Calculated properties

## polar Pca2₁ HfO2 containing Ba on 3.12% of cation sites together with compensating O-site vacancies on 1.56% of O sites, clamped to the polar phase's (001) plane at 0% biaxial strain, in its own lowest orientation, one quasi-random Hf31BaO63 cell
DFT (LDA) results
remark: not checked against measurements
short lattice constant of the pseudocubic cell: 4.979 Å
intermediate axis length of the pseudocubic unit cell: 5.023 Å
longest pseudocubic lattice parameter: 5.202 Å

## m-phase HfO2 with P21/c symmetry, clamped to the polar phase's (011) plane at -3% biaxial strain, in its own lowest orientation
r²SCAN+rVV10 results
remark: not checked against measurements
short lattice constant of the pseudocubic cell: 5.074 Å
intermediate axis length of the pseudocubic unit cell: 5.135 Å
longest pseudocubic lattice parameter: 5.369 Å

## tetragonal ZrO2 (P42/nmc) whose cation sites are 6.25% Gd and 6.25% Sc and whose O sites are 3.12% vacant for charge compensation, stress-free, one quasi-random Zr28Gd2Sc2O62 cell
DFT (r2SCAN) results
remark: not checked against measurements; the tetragonal cell has distorted in this method
short lattice constant of the pseudocubic cell: 5.126 Å
intermediate axis length of the pseudocubic unit cell: 5.145 Å
longest pseudocubic lattice parameter: 5.152 Å

## Sn-doped orthorhombic Pbcn Hf0.5Zr0.5O2 with 18.8% of cation sites doped, stress-free, one quasi-random Hf13Zr13Sn6O64 cell
r²SCAN+rVV10 results
remark: not checked against measurements
short lattice constant of the pseudocubic cell: 4.923 Å
intermediate axis length of the pseudocubic unit cell: 5.202 Å
longest pseudocubic lattice parameter: 5.690 Å

## charge-compensated In-doped tetragonal HfO2 (P42/nmc) with In on 18.8% of cation sites and vacancies on 4.69% of O sites, stress-free, one quasi-random Hf26In6O61 cell
DFT-PBEsol results
remark: not checked against measurements; the tetragonal cell is distorted, and is tetragonal only on average
short lattice constant of the pseudocubic cell: 5.083 Å
intermediate axis length of the pseudocubic unit cell: 5.101 Å
longest pseudocubic lattice parameter: 5.108 Å

## Ce-doped tetragonal Hf0.25Zr0.75O2 (P42/nmc) with 3.12% of the cation sites substituted, stress-free, one quasi-random Zr24Hf7CeO64 cell
DFT (LDA) results
short lattice constant of the pseudocubic cell: 5.036 Å
intermediate axis length of the pseudocubic unit cell: 5.037 Å
longest pseudocubic lattice parameter: 5.116 Å

## layer-ordered Zr-doped m-HfO2 (P21/c, 75% of cations, consecutive cation planes filled in turn normal to the polar phase's a direction), stress-free, Zr24Hf8O64 cell
DFT (LDA) results
short lattice constant of the pseudocubic cell: 5.075 Å
intermediate axis length of the pseudocubic unit cell: 5.171 Å
longest pseudocubic lattice parameter: 5.234 Å

## P21/c HfO2 with 3.12% of the cations replaced by Sr, charge-balanced by O vacancies at 1.56% site concentration, clamped to the polar phase's (001) plane at -3% biaxial strain, in its own lowest orientation, one quasi-random Hf31SrO63 cell
DFT-PBEsol results
remark: not checked against measurements
short lattice constant of the pseudocubic cell: 4.872 Å
intermediate axis length of the pseudocubic unit cell: 5.083 Å
longest pseudocubic lattice parameter: 5.400 Å

## tetragonal (P42/nmc) HfO2 with In on 6.25% of the cation sites and compensating vacancies on 1.56% of the O sites, clamped to the polar phase's (001) plane at 0% biaxial strain, in its own lowest orientation, one quasi-random Hf30In2O63 cell
DFT-PBEsol results
remark: not checked against measurements; the tetragonal cell is distorted, and is tetragonal only on average
short lattice constant of the pseudocubic cell: 5.028 Å
intermediate axis length of the pseudocubic unit cell: 5.078 Å
longest pseudocubic lattice parameter: 5.231 Å

## tetragonal P42/nmc ZrO2 with Sc and Nb substituting 12.5% and 12.5% of the cations, respectively, stress-free, one quasi-random Zr24Sc4Nb4O64 cell
DFT-PBEsol results
remark: not checked against measurements
short lattice constant of the pseudocubic cell: 5.049 Å
intermediate axis length of the pseudocubic unit cell: 5.062 Å
longest pseudocubic lattice parameter: 5.166 Å

## Ca-doped antipolar orthorhombic Pbca ZrO2 with 3.12% Ca on the cation sites and 1.56% charge-compensating O vacancies on the O sites, clamped to the polar phase's (001) plane at -3% biaxial strain, in its own lowest orientation, one quasi-random Zr31CaO63 cell
DFT (r2SCAN) results
remark: not checked against measurements
short lattice constant of the pseudocubic cell: 4.924 Å
intermediate axis length of the pseudocubic unit cell: 5.129 Å
longest pseudocubic lattice parameter: 5.325 Å

## Sn-doped tetragonal ZrO2 (P42/nmc) with 12.5% of the cation sites substituted, stress-free, one quasi-random Zr28Sn4O64 cell
DFT-PBEsol results
remark: not checked against measurements
short lattice constant of the pseudocubic cell: 5.077 Å
intermediate axis length of the pseudocubic unit cell: 5.079 Å
longest pseudocubic lattice parameter: 5.226 Å

## Ce-doped t-HfO2 (P42/nmc) at 12.5% of cation sites, with dopants filling successive neighbouring cation planes perpendicular to the polar-phase b axis, stress-free, Hf28Ce4O64 cell
DFT (r2SCAN) results
remark: the tetragonal cell has distorted in this method
short lattice constant of the pseudocubic cell: 5.113 Å
intermediate axis length of the pseudocubic unit cell: 5.146 Å
longest pseudocubic lattice parameter: 5.226 Å

## Pbca-phase Hf0.5Zr0.5O2:Ge (Ge on 6.25% of cation sites) containing uncompensated vacancies on 3.12% of O sites, stress-free, one quasi-random Hf15Zr15Ge2O62 cell
DFT-PBEsol results
remark: not checked against measurements
short lattice constant of the pseudocubic cell: 4.996 Å
intermediate axis length of the pseudocubic unit cell: 5.083 Å
longest pseudocubic lattice parameter: 5.243 Å

## charge-compensated Y-doped tetragonal Hf0.5Zr0.5O2 (P42/nmc) with Y on 12.5% of cation sites and vacancies on 3.12% of O sites, clamped to the polar phase's (111) plane at -2% biaxial strain, in its own lowest orientation, one quasi-random Hf14Zr14Y4O62 cell
r²SCAN+rVV10 results
remark: not checked against measurements
short lattice constant of the pseudocubic cell: 5.084 Å
intermediate axis length of the pseudocubic unit cell: 5.115 Å
longest pseudocubic lattice parameter: 5.128 Å

## Mg-doped antipolar orthorhombic Pbca ZrO2 with 3.12% Mg on the cation sites and 1.56% charge-compensating O vacancies on the O sites, clamped to the polar phase's (001) plane at -3% biaxial strain, in its own lowest orientation, one quasi-random Zr31MgO63 cell
DFT-PBEsol results
remark: not checked against measurements
short lattice constant of the pseudocubic cell: 4.897 Å
intermediate axis length of the pseudocubic unit cell: 5.090 Å
longest pseudocubic lattice parameter: 5.291 Å